Calculated properties

DFT-r2SCAN run on B2 MnPd, Pt_Mn, 1 in 16 (remark: doubtful: it includes the strain energy of another functional's geometry) finished: energy of substitution = 0.38 eV
DFT-PBE run on (100)-oriented tetragonal WO3 surface (P4/ncc, tetragonal), 10.7 Å film finished: ionization potential = 8.61 eV